First-principles data

When monoclinic ZnN₂F₂ (C2/m, monoclinic) is calculated with r²SCAN+D3(BJ), the lattice constant a is 5.481 Å, the lattice constant b is 3.165 Å, the lattice constant c is 7.948 Å, the density is 3.165 g/cm³, the mean distance to the nearest neighbour is 1.669 Å and the mean distance from Zn to its 6 nearest neighbours is 2.053 Å.
When tetragonal Hf₃Cu₂ (I4/mmm, tetragonal) (pressure: 4 GPa) is calculated with r2SCAN meta-GGA, the lattice constant a is 3.195 Å, the lattice constant c is 16.90 Å, the density is 12.75 g/cm³, the mean distance to the nearest neighbour is 2.733 Å and the mean distance from the Hf site to its first shell of neighbours is 3.052 Å.
We ran DFT (PBEsol) on orthorhombic CsVTe₃ (C222₁, orthorhombic) and found that its lattice constant a is 7.761 Å, its lattice constant b is 13.88 Å, its lattice constant c is 6.016 Å, its density is 5.809 g/cm³ and its mean distance to the nearest neighbour is 2.781 Å.
When GaSe2 (P-1) is calculated with r²SCAN+D3(BJ), the lattice constant a is 3.852 Å, the lattice constant c is 7.830 Å, the density is 4.902 g/cm³, the mean distance to the nearest neighbour is 2.375 Å and the mean distance from Ga to its 4 nearest neighbours is 2.438 Å.
When rhombohedral La₂PtAl₃ (R3̄m, rhombohedral) is calculated with r2SCAN meta-GGA, the lattice constant a is 5.675 Å, the lattice constant c is 13.65 Å, the density is 7.245 g/cm³, the mean distance to the nearest neighbour is 2.967 Å, the shortest distance from La to its first shell of neighbours is 3.293 Å and the longest distance from La to its first shell of neighbours is 3.476 Å.
When monoclinic LuYBi₂ (C2/m, monoclinic) is calculated with r2SCAN meta-GGA, the lattice constant a is 7.669 Å, the lattice constant b is 4.426 Å, the lattice constant c is 7.673 Å, the density is 9.220 g/cm³, the mean distance to the nearest neighbour is 3.119 Å and the mean distance from Lu to its 6 nearest neighbours is 3.107 Å.
Experimentally, CaSO4 (Cmcm) has a density of 2.96 g/cm³ (anhydrous). When tetragonal CaSO₄ (I4₁/amd, tetragonal) is calculated with r2SCAN meta-GGA, the lattice constant a is 6.988 Å, the lattice constant c is 6.074 Å, the density is 3.048 g/cm³ and the mean distance to the nearest neighbour is 1.630 Å.
When Si4C3Ge (Pmm2) (-1% biaxial strain in the (001) plane) is calculated with r2SCAN meta-GGA, the lattice constant a is 3.091 Å, the lattice constant b is 6.682 Å, the lattice constant c is 4.707 Å, the density is 3.775 g/cm³, the mean distance to the nearest neighbour is 1.951 Å and the shortest distance from Ge to its first shell of neighbours is 2.289 Å.
We ran r²SCAN+D3(BJ) on trigonal W₃MoS₄Te₄ (P3m1, trigonal) (ε_biax = -3% in the (0001) plane) and found that its lattice constant a is 3.238 Å, its lattice constant c is 26.96 Å, its density is 8.720 g/cm³, its mean distance to the nearest neighbour is 2.526 Å, its shortest distance from S to its first shell of neighbours is 2.399 Å and its longest distance from S to its first shell of neighbours is 2.421 Å.
In the lab, LiNbO3 (R3c) shows a = 5.147, c = 13.856 Å (298 K, stoichiometric composition, X-ray diffraction) and a density of 4.64 g/cm³ (298 K). When ferroelectric LiNbO₃ (R3c, rhombohedral) is calculated with r2SCAN meta-GGA, the lattice constant a is 5.137 Å, the lattice constant c is 13.89 Å, the density is 4.641 g/cm³ and the mean distance to the nearest neighbour is 1.913 Å.
We ran r2SCAN meta-GGA on monoclinic SnGe (C2/m, monoclinic) (pressure: 2 GPa) and found that its lattice constant a is 14.14 Å, its lattice constant b is 4.286 Å, its lattice constant c is 7.435 Å, its density is 5.722 g/cm³, its mean distance to the nearest neighbour is 2.534 Å and its shortest distance from Ge to its first shell of neighbours is 2.443 Å.
When unstrained CaSnO3 (perovskite type, Pnma) is measured, the density is 5.572 g/cm³ (X-ray cell volume). When orthorhombic CaSnO₃ (Cmcm, orthorhombic) (uniaxial [100] strain of +1%) is calculated with r2SCAN meta-GGA, the lattice constant a is 3.155 Å, the lattice constant b is 10.32 Å, the lattice constant c is 7.529 Å, the density is 5.600 g/cm³, the mean distance to the nearest neighbour is 2.127 Å and the shortest distance from Sn to its first shell of neighbours is 2.048 Å.